First-principles data

rev-vdW-DF2 predicts that the bond-breaking step that turns adsorbed HfCl$_{4}$ into adsorbed HfCl$_{3}$ plus chlorine adatom on Hf/N-terminated HfN(100) (remark: this method puts whole depositions too far uphill; the program warned about an electronic state) has a reaction energy (each species adsorbed separately) of 0.82 eV.
RPBE//r²SCAN+rVV10 predicts that the reaction SiMe2(C2H4CF3)(NMe2) → SiMe2(C2H4CF3)* + NMe2* (SiMe2(C2H4CF3)(NMe2) = (dimethylamino)dimethyl(3,3,3-trifluoropropyl)silane) on clean (110) surface of molybdenum (slab cell with a surface area of 1.12 nm²) (remark: not checked against measurements) has a reaction energy (from the separated reactants to the adsorbed products) of -0.22 eV.
PBE0-D3(BJ) on r²SCAN+rVV10 geometries predicts that the reaction Si-H + HF → Si-F + H2 of one molecule with one Si-H bond in hydrogenated amorphous silicon carbonitride (a-SiCN:H, 39 at.% H, Si$_{36}$N$_{22}$C$_{28}$H$_{54}$ cell) (for one typical Si–H bond of length 1.47 Å, with Si bound to 1 H and 3 N and the departing H bound to 1 Si) (remark: the same calculation in r2SCAN+rVV10 missed its lab check on reaction energies; the glass is a bond-switching model) has a reaction energy (from the free gas and the empty glass, with the by-product removed to the gas, negative if favourable) of -1.30 eV.
r²SCAN+rVV10 predicts that the reaction SiMe3(NMe2) → SiMe3* + NMe2* (SiMe3(NMe2) = (dimethylamino)trimethylsilane) on OH-terminated amorphous TiO$_{2}$ (4.1 OH nm⁻²) (slab cell with a surface area of 1.46 nm²) (remark: not checked against measurements; one patch of a glass that a learned potential made) has a reaction energy (from the separated reactants to the adsorbed products, with the surface annealed) of -1.31 eV.
PBE0-D3(BJ) on r²SCAN+rVV10 geometries gives the reaction Si-CH3 + NH3 → Si-NH2 + CH4 of one molecule with one Si-CH3 bond in amorphous Si$_{40}$C$_{44}$H$_{60}$ (SiC:H, [H] = 42 at.%) (one Si–C bond (1.85 Å, chosen for a low saddle-point energy), Si under attack 4-fold coordinated by C, leaving C shared by 3 H and 1 Si at 105°, 111° and 116° to the bond) (remark: the same calculation in r2SCAN+rVV10 missed its lab check on reaction energies; the glass is a bond-switching model) a reaction energy (from the free gas and the empty glass, with the by-product removed to the gas, negative if favourable) of -0.73 eV.
RPBE//rev-vdW-DF2 gives the reaction CH3C(CH2)CHC(CH2)CH2* + O* → CH3C(CH)CHC(CH2)CH2* + OH* on Ru(10-15) (remark: not checked against measurements) a reaction energy (each species adsorbed separately) of 0.53 eV.
RPBE//rev-vdW-DF2 gives conversion of the ring species cyclo[CH$_{2}$CH$_{2}$CH$_{2}$CH$_{2}$CH]* to cyclo[CH$_{2}$CH$_{2}$CH$_{2}$CHCH]* with release of H* onto N/Ti-terminated TiN(100) (remark: not checked against measurements) a reaction energy (each species adsorbed separately) of 0.58 eV.
rev-vdW-DF2 gives the reaction Ir(cod)(Cp)* → Ir(Cp)* + cod* on Ir(111) (cod: 1,5-cyclooctadiene) (remark: this method puts whole depositions too far uphill) a reaction energy (each species adsorbed separately) of -2.09 eV.